DFT results

Sn8PtHg3 (Pm-3m) was studied in hybrid DFT (HSE06) (remark: without LO-TO splitting), where its ω_max(Γ) equals 130 cm-1.
Within rVV10, MoNbSeTe3 (P3m1) (-1.5% biaxial strain in the (0001) plane) (remark: without LO-TO splitting) is found to have an ω_max(Γ) of 270 cm-1.
TaN (P-62m) (+1.6% biaxial strain in the (0001) plane) was studied in PET-OMat-S (machine-learned potential) (remark: without LO-TO splitting), where its ω_max(Γ) equals 621 cm-1.
Within DFT (r2SCAN), Au2Rb2Se3S (Amm2) (remark: without LO-TO splitting) is found to have an ω_max(Γ) of 310 cm-1.
Within DFT (r2SCAN), Ge2BiInTe5 (Cm) (remark: without LO-TO splitting) is found to have an ω_max(Γ) of 176 cm-1.
Within DFT (r2SCAN), HfHgBr6 (R-3) (remark: without LO-TO splitting) is found to have an ω_max(Γ) of 206 cm-1.
PbPtO4 (P2/m) was studied in DFT-PBEsol (remark: without LO-TO splitting), where its ω_max(Γ) equals 649 cm-1.
Within DFT-PBEsol, Na4LuLa3O4 (I4mm) (remark: without LO-TO splitting) is found to have an ω_max(Γ) of 520 cm-1.
ZnRh2Ba2 (R-3m) was studied in HISS (remark: without LO-TO splitting), where its ω_max(Γ) equals 221 cm-1.
Pd3Hf (Pm-3m) was studied in DFT (r2SCAN) (remark: without LO-TO splitting), where its ω_max(Γ) equals 201 cm-1.
Within SevenNet-0 (machine-learned potential), Zn2Ca3P4 (C2/m) (remark: without LO-TO splitting) is found to have an ω_max(Γ) of 329 cm-1.
Within DFT-PBEsol, VWSi2C4 (P3m1) (remark: without LO-TO splitting) is found to have an ω_max(Γ) of 786 cm-1.